Computed values

Compound & Symmetry & System & Functional & Remark & Result & measured \\
\hline
orthorhombic silver bromide & No. 63 & - & HSE & - & calculated least direct gap 2.21 eV & AgBr (phase not stated): smallest direct gap = 4.44 eV (4.2 K, exciton peak plus binding energy, optical absorption) \\
trigonal As$_{2}$CuLi$_{2}$Sm & No. 156 & - & r²SCAN & 4f moments left out & net magnetic moment 0.0 μB/atom & - \\
orthorhombic Ba$_{2}$Sb$_{3}$ & No. 71 & - & r2SCAN+rVV10 & - & share of sunlight that a flat surface absorbs 52 %; plasmonic quality −ε1/ε2 at 1550 nm 0.19; reflectance at 1550 nm 48 %; transmittance of daylight through a film 10 nm thick 36 %; contrast of the reflectance between polarisations at 1550 nm 55 points; ratio of the second-greatest to the greatest of the three principal plasma energies 0.49 & - \\
tetragonal PaPt$_{4}$Y & No. 107 & - & r²SCAN & - & formation energy -1.2 eV/atom & - \\
beta-indium(I) chloride & No. 63 & gap: HSE06, wavelength: 589, thickness: 500 & an independent-particle absorption spectrum (r2SCAN+rVV10, shifted to HSE06's gap) & - & calculated height of the onset of absorption above the band gap 0.09 eV; spread of the onset of absorption between polarisations 0.65 eV; absorption coefficient at 589 nm 0.00 per μm; limiting solar efficiency of a film 500 nm thick 12.8 %; refractive index at 589 nm 2.47; birefringence at 589 nm 0.218 & - \\
orthorhombic BaGaOSb & No. 26 & - & r²SCAN & - & mean electron effective mass 0.34 m_e & - \\
AuCN & R3m & - & r²SCAN & - & formation energy 0.4 eV/atom & - \\
monoclinic GePbS$_{3}$ & No. 4 & - & r2SCAN, of the electrons alone, at long wavelengths & - & birefringence 0.237; refractive index 2.624 & - \\
Zr8Rh9Sb9 & I-4m2 & - & r²SCAN & the magnetic order is undecided & largest atomic moment 0.20 μB; magnetisation 0.00 T; size of the spin polarisation at Fermi level 0.0 %; lead of parallel spins over the best other order -1 meV per magnetic atom & - \\
hexagonal Ba$_{4}$Nb$_{2}$O$_{9}$ & No. 176 & - & r2SCAN+rVV10 & - & formation energy -3.2 eV/atom & - \\
LiCuZrS3 & Cmcm & - & r²SCAN & - & calculated band gap 0.8 eV & - \\
tetragonal tantalum oxyphosphate & No. 76 & - & r²SCAN & - & formation energy -2.8 eV/atom & - \\